Simulation summary

At the r²SCAN-D4//PBE0-D3(BJ) level, the gas-phase reaction Se(OtBu)2 + H2O → Se(OH)(OtBu) + tBuOH (remark: not checked against measurements; the barrier from the reactants' complex may be much higher) shows a ΔH‡ (298 K), one step, relative to separated reactants of 112.4 kJ/mol.

According to HSE06 on r²SCAN+rVV10 geometries, Sc-doped layered hexagonal GaN (16.7% of cation sites, layers held flat) (zero external stress, random alloy modelled by one Ga₄₀Sc₈N₄₈ SQS) (remark: this method missed its lab check) has a computed energy band gap (counting any defect levels) of 2.77 eV.

According to RPBE, a single Si adatom on Ru(0001) (remark: the same calculation in r2SCAN+rVV10 missed its lab check on barriers) has a lowest hopping diffusion barrier of 0.327 eV.

According to DFT-HSE06, an iridium-on-zirconium substitution in zirconium oxide (ZrO₂) (Pca2₁) (remark: a charge may not be stable; the carriers may be the host's own) has a max. stable charge state q of 3 e.

At the DFT-r2SCAN level, titanium (Ti) (P6₃/mmc) (under (101̄0)[1̄21̄0] shear, all other stress components relaxed) (remark: not checked against measurements; in r2SCAN the structure is unstable, or nearly so, even before it's strained; sensitive to the electronic smearing; earlier instabilities weren't tested) shows a γ_eng at τ_peak of 10.5 %.

At the r²SCAN on HSE06 geometries level, Ru on In's site in bixbyite In2O3 (Ia-3) (charge +2, spin 3/2, on the In site with 6 O at a mean 2.18 Å, about S6 symmetry, nucleus: In with 6 O at 2.10 to 2.33 Å, 3.36 Å from the atom with the most spin, mean of 6 alike) (remark: the sign means little, as η is near 1) shows a ¹¹⁵In nuclear quadrupole coupling constant of 166 MHz.

According to DFT-PBEsol, the (224̄3)-twin boundary in WC-prototype TaN (remark: not checked against measurements; the cut leaves faces that lie above the crystal's plain ones) has a work of separation per unit area of 4.24 J/m².

At the ωB97M-V//ωB97X-D3(BJ) level, the gas-phase abstraction Ru(dmpd)2 + CH3 → Ru(CH3C(CH2)CHC(CH2)CH2)(dmpd) + CH4 (dmpd: 2,4-dimethylpentadienyl) (remark: this method missed its lab check on activation energies) shows a H(TS) − H(separated reactants) at 298 K on the doublet (S = 1/2) surface of 42.8 kJ/mol.